{"formula": "amorphous InGaZnO4 of low density (5.24 g/cm³)", "case": "O atom (bonded to 1 In and 3 Zn; 3.54 Å from the defect) at an O vacancy holding one H (charge +1; as H on metal; the missing O was bonded to 2 In and 2 Zn; nearest metals In at 2.2 Å, Zn at 2.3 Å, Zn at 3.2 Å, In at 3.3 Å and Ga at 3.5 Å)", "xc": "LAK on r²SCAN geometries", "remark": "such values missed their lab check; a learned potential made the glass; includes a lasting rearrangement of the glass; the sign means little, as η is near 1", "C_Q(¹⁷O) [MHz]": 1.77}